gas-phase dissociative ionization e⁻ + InEtCl2 → InCl2⁺ + C2H5 + 2 e⁻; CCSD(T)//ωB97X-D3(BJ) (remark: not checked against measurements); thermodynamic threshold (T = 0 K) 10.66 eV
a free-standing (-111) film of 5 cation layers cut from monoclinic (P21/c) HfO2, with 1 × (O replaced by 2 F) on each face per 44 Å² cell; one-shot HSE06 on r²SCAN+rVV10 orbitals and geometries (remark: not checked against measurements); specific surface energy (mean of both faces, relative to the crystal and free HF and H2O at 0 K) 0.32 J m-2; E_form referenced to monoclinic P21/c bulk and free molecular HF and H2O at 0 K 85.8 meV per cation; substitution energy per O replaced with 2 F, relative to the clean slab, with HF as reactant and H2O as by-product (negative if exothermic) -2.214 eV; ionization potential change ΔI compared with the bare slab (bulk valence band top to vacuum level, both faces averaged) 0.11 eV
N on O's site in amorphous In-Zn oxide (In:Zn = 1:1), mean over sites; hybrid DFT (HSE06) (remark: a learned potential made the glass; not checked against measurements, and a related check on crystals missed; a single hole may be bound too weakly); effective correlation energy U -0.02 eV
clean Cu(111), reaction EtOH → C2H5O* + H* (by C-H scission; EtOH = ethanol), 0.88 nm² supercell, gas pressure 10 Pa; transition-state theory on optB88-vdW//r²SCAN+rVV10 (remark: r2SCAN+rVV10 missed its lab check on sticking probabilities; with estimated vibrations); log10(k/s⁻¹) from the adsorbed state at 250 °C 0.7
clean W(110), reaction Hf(OtBu)4 → C16H35HfO4* + H* (by C-H scission; Hf(OtBu)4 = tetrakis(tert-butoxo)hafnium) at a full inhibitor layer of 3-hexyne (bound by hexyne → C6H9* + ½ H2; 3.4 per nm²), 1.48 nm² supercell, gas pressure 10 Pa; transition-state theory on rev-vdW-DF2//r²SCAN+rVV10 (remark: not checked against measurements; assumes that the H is carried off; with estimated vibrations); log10(r_net / s⁻¹) per site at 150 °C, competing reactions neglected -31.1; log10(r_net / s⁻¹) per site at 250 °C, competing reactions neglected -26.6; log10(r_net / s⁻¹) per site at 350 °C, competing reactions neglected -23.5
gaseous SnCl4(py), name: tetrachloro(pyridine)tin; ωB97M-V//ωB97X-D3(BJ); Cl 3p character of the excess-electron orbital in the relaxed anion 44 %; Sn 5s character of the excess-electron orbital in the relaxed anion 36 %; Sn 5p character of the excess-electron orbital in the relaxed anion 10 %; RMS radius of the excess-electron orbital in the relaxed anion 2.4 Å
gas-phase reaction SiCl3(StBu) → SiCl3 + StBu; PBE0-D3(BJ) (remark: not checked against measurements); bond dissociation energy at 298 K (as an enthalpy) 352.6 kJ/mol; reaction entropy at a temperature of 298 K and a pressure of 1 bar 185 J/(mol K)
gas-phase dissociative electron attachment e⁻ + SnCl3(dmae) → SnCl3 + dmae⁻, dmae: 2-dimethylaminoethoxo; B2GP-PLYP-D3(BJ)//ωB97X-D3(BJ) (remark: not checked against measurements); thermodynamic threshold (T = 0 K) 2.07 eV
the aqueous cleavage of the Hf-O bond of Hf(OH)3-OHf(OH)3 (a cluster model of HfO2) by H3PO4, 3 further explicit waters, etchant at 1 mol/L, a path on which the metal first binds the new group; ωB97M-V/C-PCM//B3LYP-D4 (remark: this method missed its lab check; a lower path may exist; the metal has fewer neighbors than in many solids, so may react far more easily than its film; the metal may hold too few waters; ωB97M-V's barriers on metals are below measured ones; forms with a further bridge, which can be much lower, were left out); Gibbs energy of activation at 25 °C taken as the largest increase from the reactants or any preceding minimum on or off the reaction path 71.0 kJ/mol; common logarithm of the transition-state theory (TST) rate per bond per second in 1 molar etchant at 25 °C 0.4
unpassivated clean InP(110) surface, reaction Zn(CH3)2(g) → ZnCH3* + CH3* (dissociative adsorption; ZnCH3 goes to the P atom and CH3 to the In atom) at two bonded surface atoms (bare In and bare P), 1.47 nm² simulation cell; r²SCAN+rVV10; zero-point energy correction to the activation energy from the adsorbed state 0.02 eV; zero-point vibrational contribution to the energy of the activated complex, relative to the separated reactants 0.03 eV; ZPE correction to the adsorption energy of the unreacted adsorbed state 0.01 eV; ZPE contribution to the overall reaction energy, from the separated reactants to the product 0.04 eV
Si, defect pair of a Si vacancy and the Li interstitial (V_Si–Li_i), net magnetization 3 μB (q = 0), 2 μB (q = -1); DD-r²SCAN (remark: the spin is unsure; such values missed their lab check); vertical transition energy for radiative electron capture, initial charge state 0 0.29 eV; vertical optical transition energy for electron ionization at q = -1 0.62 eV; vertical transition energy for radiative hole capture, initial charge state -1 0.53 eV; vertical optical transition energy for hole ionization at q = 0 0.86 eV
clean Rh(111), surface Rh atom (bonded to 9 Rh, and to O of the adsorbate; 0.1 Å above the adsorbate-free surface's top heavy atom; one of 2 alike) beside intact adsorbed hexafluoroacetylacetone (enol), areal coverage of 1.01 per square nanometer; RPBE ΔSCF on r²SCAN+rVV10 geometries (remark: its lab check passed, but had no case like this); Rh 3d5/2 binding energy (referenced to the Fermi level, calibrated to one measured line) 306.82 eV; ΔE_B(Rh 3d5/2) relative to the substrate line -0.40 eV
Ti(NH2)I4(ads) → TiI4(ads) + NH2(ads) on mixed-terminated (N/Ti) TiN(100); r²SCAN+rVV10//rev-vdW-DF2 (remark: the same calculation in rev-vdW-DF2 missed its lab check; the top lies below the separated reactants or products); E_a from the adsorbed reactant 1.09 eV
Ru (P63/mmc), Mg on Ru's site at the I1 stacking fault on (0001); RPBE on r²SCAN geometries (remark: not checked against measurements; the reference site may not be converged); segregation energy at the site closest to the fault plane (negative = bound) -0.341 eV
beta-Si3N4, Mg atom occupying a Si lattice site (Mg_Si), charge 0, spin 1, about Cs symmetry, nucleus: Mg with 4 N at 1.91 to 2.02 Å, part of the defect, 1.98 Å from the atom with the most spin; hybrid DFT (HSE06) (remark: the isotropic part lacks core polarization); ²⁵Mg isotropic hyperfine coupling constant 3.06 MHz; dipolar hyperfine constant b(²⁵Mg) with A∥ = a + 2b -0.10 MHz
amorphous 5:1:6 indium-gallium-zinc oxide, In atom (bonded to 5 O at 2.09 to 2.22 Å), no defects, quench #2; DFT (r2SCAN) (remark: such values missed their lab check, which had only other elements; a learned potential made the glass; the sign means little, as η is near 1); quadrupole coupling constant C_Q of ¹¹⁵In -147 MHz; η_Q 0.99
Si dangling bond (back-bonded to two Ge and one O) near the HfO2/SiO2/Si0.75Ge0.25(001) interface with Si0.75Ge0.25 strained to Si, 0.4 Å into the Si0.75Ge0.25 from interface 4, the lower (001) face of Si0.75Ge0.25 against SiO2, total charge +1, reaction: Si-H + H on an anion → bare Si + H2; r²SCAN + harmonic transition-state theory (remark: one path at one site in one model; only H's modes are counted; no tunnelling; the same calculation in HSE06 missed its lab check); k_r,H/k_r,D at 125 °C 2.9; k_r,H/k_r,D at 400 °C 2.4
(010)-oriented β-Ga2O3 with a hydroxylated surface (5.8 bridging and 5.8 terminal OH per nm²), treated with HCl to an adsorbed density of 2.9 nm⁻², in-plane supercell area: 1.37 nm2; r²SCAN+rVV10; number of broken back bonds per cell 0.0
splitting of the Si–Si linkage of SiH3-SiH3 (a cluster representing silicon) by H3PO4 dissolved in water, 1 M etchant, +3 explicit H2O, direct reaction, no adduct formed; ωB97M-V/SMD//B3LYP-D4 (remark: this method missed its lab check); electronic energy of the pre-reaction complex with respect to the separated reactants -20.5 kJ/mol; electronic energy of the transition state relative to the separated reactants (Si-O forms, Si-Si breaks and 2 H transfers) 83.5 kJ/mol; electronic energy of the product complex relative to the isolated reactants -101.0 kJ/mol
atomic O adsorbed on bare monoclinic WO3(001), coverage 0.92 per nm²; r²SCAN+rVV10; Bader net charge on the adsorbed molecule or its fragments -0.44 e; vacuum energy level shift on adsorption 0.05 eV; size of the Hirshfeld-partitioned spin moment on the adsorbed species 0.00 Bohr magnetons
borophosphosilicate glass with three B and two P to 14 Si (modelled as Si28B6P4O75), reaction B-O + H2O → B-OH + H-O of one molecule with one B-O bond, at one 1.37 Å bond picked for a low transition state, with the attacked B bonded to 3 O, and the leaving O to 1 B and 1 Si at an angle of 123° to the bond; PBE0-D3(BJ) on r²SCAN+rVV10 geometries (remark: barely checked against measurements; the glass is a bond-switching model; probably about 0.2 eV too low, to judge by coupled cluster on molecules); E(TS) − E(free molecule) − E(empty glass) 0.51 eV; reaction barrier measured from the molecule's most stable state beside the bond 1.21 eV
bond-switching model of amorphous SiO2 at normal density, one H2O molecule, at one supercell's bottleneck, ringed by 7 Si and 7 O atoms and centred 2.33 Å from the nearest atom of the empty host, with a closest H–O contact of 1.80 Å; r²SCAN on r²SCAN+rVV10 geometries (remark: not checked against measurements; the glass is a bond-switching model); energy barrier for permeation from the gas phase to the highest saddle point on the most favourable path through the glass 0.47 eV; diffusion energy barrier ΔE_diff (top of the easiest pathway through the glass, with the lowest-energy site as zero) 0.87 eV
Y-substituted rutile TiO2 (8-f.u. supercell, 2 Y_Ti, 1 oxygen vacancy), epitaxial (110) film at +2% biaxial strain, lowest in energy of the configurations tested, Imm2, referred to ideal rutile axes, a ≤ b, mechanically clamped monodomain at 0 K; r²SCAN+rVV10 with PBEsol's Born charges and ε∞ (remark: this method missed its lab check; for one orientation of the dopants; undoped rutile TiO2 comes out much too soft); smallest eigenvalue of the static dielectric tensor 13.9; intermediate principal static dielectric constant 60.3; static dielectric constant κ along the highest-permittivity principal axis 92.3
Ga substituting for Al near the a-Al2O3/a-InGaZn4O7 interface, z = 0.1 Å into a-InGaZn4O7 (z = 0 at interface 1), bonding neighbors: 5 O; DFT (r2SCAN) (remark: one site in one model; shallow levels aren't counted); stable charge q between the valence and conduction band edges of a-InGaZn4O7 0.00 e
the gas-phase dissociative electron attachment e⁻ + BMe2Et → BMe2⁻ + C2H5; B2GP-PLYP-D3(BJ)//ωB97X-D3(BJ) (remark: not checked against measurements); thermodynamic threshold (T = 0 K) 4.20 eV
Si3Ge (P-4m2) at a substitutional B doping level of 1.5×10²¹/cm³ (4.17% of Si positions), ordered alloy, periodic array of neutral dopants, site beside 4 Si, at the undoped r2SCAN lattice, site symmetry -42m, no spin-orbit coupling; TASK on r²SCAN geometries (remark: not checked against measurements; another form is close in energy, and other methods may prefer it); Fermi velocity relative to that of the undoped band, corrected for supercell zone folding 1; band-unfolding weight on the Fermi surface 99 %; site-projected band weight on B (Fermi surface) 3.4 %; Fermi-surface band character from the original atom on the dopant site, before substitution 2.7 %
gaseous HfBr(NMe2)2, name: bromobis(dimethylamido)hafnium; ωB97M-V without VV10//ωB97X-D3(BJ); net dipole moment 3.16 D
Ni3Al (Pm-3m), boron trapped by the aluminum vacancy, B at a site neighboring 8 Ni; DFT (r2SCAN) (remark: run without spin, though r2SCAN would give the crystal moments); smallest ħω of the three localized B modes in a rigid host lattice 33 meV; ħω_2 of B in the frozen host (ω_1 ≤ ω_2 ≤ ω_3) 37 meV; highest of the three localised-mode energies of boron (frozen host) 37 meV
gaseous SiOCl(OH), name: chloro(hydroxo)oxosilicon; r²SCAN-D4//ωB97X-D3(BJ) (remark: not checked against measurements); vertical ionization potential 10.92 eV; AIE 10.40 eV; electron affinity at the fixed neutral geometry 0.24 eV; adiabatic electron affinity EA_ad 1.35 eV; vertical photodetachment energy of the anion 2.64 eV
dissociative electron attachment to gas-phase OsO3F2 yielding OsO2F2⁻ + O; PBE0-D3(BJ)//ωB97X-D3(BJ) (remark: not checked against measurements); thermodynamic threshold (T = 0 K) 0.47 eV
hafnon (HfSiO4), Si-on-Hf antisite defect (Si_Hf), charge 0, Cs symmetry, local vibrational mode: the 2nd highest of 4, mostly of atoms other than the defect's Si, in a phonon gap; DFT (r2SCAN) (remark: the structure may be metastable in r2SCAN); mode kinetic energy fraction on O at 1.79 Å from the defect Si atom (higher value of 2 such neighbors) 0.34; fraction of the mode's kinetic energy on an O atom 1.79 Å from the defect's Si (smaller fraction of 2 such atoms) 0.32; fraction of the mode's kinetic energy on a nearby Si atom 0.14
the gas-phase dissociative electron attachment e⁻ + VO2(OH) → VO2⁻ + OH; B2GP-PLYP-D3(BJ)//ωB97X-D3(BJ) (remark: not checked against measurements); thermodynamic threshold (T = 0 K) 3.28 eV